Computed values

The (11-20) surface of SnSi5 (P3m1) (8.0 Å film, hydrogen-capped) was studied in HSE06@PBE, where its electron affinity χ equals 3.3 eV.

Within PBEsol+D3, a freestanding sheet of GeS₂ (P4₂/nmc, no. 137) (number of layers: 1) is found to have an electron affinity χ of 4.2 eV.

A (001)-oriented film of ZrO₂ (thickness ~14 Å, Se replacing the outermost O atoms) was studied in GGA-PBE, where its electron affinity χ equals 4.5 eV.

Within GGA-PBEsol, a (11-20)-oriented surface of In₃PSb₂ (P3m1, no. 156) (thickness t = 6.7 Å) is found to have an electron affinity χ of 4.5 eV.

A (10-10)-oriented surface of Cu₂GaAlO₄ (P-3m1, no. 164) (thickness t = 12.6 Å) was studied in r²SCAN, where its electron affinity χ equals 3.7 eV.

The (001) surface of orthorhombic CaCl2 (Pnnm) (4.1 Å film) was studied in GGA-PBEsol, where its electron affinity χ equals 2.3 eV.

Within r²SCAN, a (110)-oriented surface of LaSO (Cmce, no. 64) (thickness t = 8.0 Å) is found to have an electron affinity χ of 1.6 eV.

A freestanding sheet of TaVMoO₈ was studied in HSE (remark: doubtful), where its electron affinity χ equals 7.2 eV.

A sheet of ε-GaTe (P-6m2) (2 layers) was studied in HSE06@PBE (remark: doubtful), where its electron affinity χ equals 3.7 eV.

Within GGA-PBEsol, a (11-20)-oriented surface of CsRb₃IrCuC₄ (P3m1, no. 156) (thickness t = 10.9 Å) is found to have an electron affinity χ of 1.3 eV.

A sheet of InGaSe2 (P63mc) (1 layer) was studied in LDA+SOC (remark: doubtful), where its electron affinity χ equals 4.8 eV.

Within LDA, a freestanding sheet of SnBiSbTe₄ (R3m, no. 160) (2 monolayers) (remark: doubtful) is found to have an electron affinity χ of 4.6 eV.

Within HSE06@PBE, a (100)-oriented surface of K₃AuGe₄ (Pmmn, no. 59) (thickness t = 16.4 Å) is found to have an electron affinity χ of 2.7 eV.

A (10-10)-oriented surface of wurtzite InSb (thickness t = 4.0 Å) was studied in HSE, where its electron affinity χ equals 3.4 eV. Experimentally, InSb (F-43m) has an electron affinity of 4.57 eV.

A (100)-oriented surface of ZrTiO₄ (I-4m2, no. 119) (thickness t = 3.9 Å) was studied in r2SCAN+D3(BJ), where its electron affinity χ equals 3.4 eV.

Within GGA-PBEsol, a (010)-oriented surface of HfZrO₄ (P2₁/m, no. 11) (thickness t = 3.6 Å) is found to have an electron affinity χ of 2.7 eV.

The (001) surface of CdSnO3 (Pnma) (8.2 Å film) was studied in GGA-PBEsol, where its electron affinity χ equals 5.9 eV.

A freestanding sheet of orthorhombic PdS₂ (2 monolayers) was studied in r2SCAN+rVV10, where its electron affinity χ equals 4.5 eV.

Within PW91, the (11-20) surface of B3As2Sb (P3m1) (7.0 Å film) is found to have an electron affinity χ of 4.7 eV.

A freestanding sheet of GaS (R-3m, no. 166) (2 monolayers) was studied in PBEsol+D3(BJ), where its electron affinity χ equals 3.9 eV.

Within r²SCAN, a freestanding sheet of MnPtSe₄ is found to have an electron affinity χ of 5.1 eV.

A (100)-oriented surface of GaAlAs₂ (Pmn2₁, no. 31) (thickness t = 8.0 Å) was studied in SCAN, where its electron affinity χ equals 4.1 eV.

A freestanding sheet of MnP₂SnS₆ (C2, no. 5) (2 monolayers) was studied in rev-vdW-DF2, where its electron affinity χ equals 4.6 eV.

Within AM05, a (11-20)-oriented surface of wurtzite AlN (P6₃mc, no. 186) (thickness t = 4.7 Å) is found to have an electron affinity χ of 3.2 eV. When AlN (wurtzite, P63mc) is measured, the electron affinity is 1.9 eV (298 K).